Calculated properties

| Crystal | Case | Theory | Remark | E<sub>a</sub> for desorption of the gaseous product (Arrhenius, 250 °C) [eV] | log10 of the desorption rate constant of the gaseous product in s⁻¹ at 250 °C |
|---|---|---|---|---|---|
| amorphous SiO<sub>2</sub> with 4.1 OH/nm² | reaction C4H11O3Si* + H* → Si(nBu)(OH)3 at a full inhibitor layer of butyltrihydroxysilane (bound by Si(nBu)(OH)3 + H* → SiC4H11O2* + H2O; 2.8 per nm²), 1.45 nm² of surface per supercell | transition-state theory on HSE06-D3(BJ)//r2SCAN+rVV10 | r2SCAN+rVV10 missed its lab check on layers' densities and losses; one patch of a glass that a learned potential made; the slab has a lower form | 1.35 | 6.4 |